| Compound | Symmetry | Case | Functional | Substitutional energy [eV] |
|---|---|---|---|---|
| Ti5 Zr1 | No. 187 | substitutional vanadium on the Zr site, 1 in 4 | PET-OMat-S (machine-learned potential) | 0.3 |
| Si3 Ti2 Zr3 | No. 193 | substitutional W on the Ti site, 1 in 8 | DFT-r2SCAN | 0.7 |